AgCuSn [I4/mmm] | PBEsol | density of states within about 0.2 eV of the Fermi level 0.322 states/eV per atom | shear modulus (Hill average) 19.59 GPa | Young's modulus (Hill average) 54.75 GPa | elastic constant C11 121.8 GPa | elastic constant C12 53.68 GPa | elastic constant C13 77.70 GPa
Zr2Ta3Ir [R-3m] | MS-PBEl | density of states within about 0.2 eV of the Fermi level 0.453 states/eV per atom
ZrAuZn2 [Fm-3m], on the lattice of TiAuZn2 | rSCAN | density of states within about 0.2 eV of the Fermi level 0.439 states/eV per atom | mean Fermi velocity 5.001 10⁵ m/s
Pt5Au [P4/mmm], at 15 GPa | TPSS | density of states within about 0.2 eV of the Fermi level 1.404 states/eV per atom
AgInSn [P6_3mc] | HISS | density of states within about 0.2 eV of the Fermi level 0.398 states/eV per atom
GeSnSeTe [R-3m] | rVV10+U | density of states within about 0.2 eV of the Fermi level 0.015 states/eV per atom
TaAlB [Cmcm], on the lattice of MoAlB | vdW-DF2 | density of states within about 0.2 eV of the Fermi level 0.343 states/eV per atom
IrPt2Fe [Pmmm] | PBEsol+SOC (remark: not the ground state) | density of states within about 0.2 eV of the Fermi level 1.238 states/eV per atom | largest spin moment on one atom 2.863 μB | largest orbital moment on one atom, in size 0.046 μB